compound & space group & system & method & calculated E$_{gap}$ [eV] \\
\hline
ordered InTe$_{0.5}$Se$_{0.5}$ & C2/m & 2D sheet, 2 layers & r2SCAN+D3(BJ) & 1.35 \\
Zr2Nb3Si2N3 & Cm & - & DFT (LDA) & 0.00 \\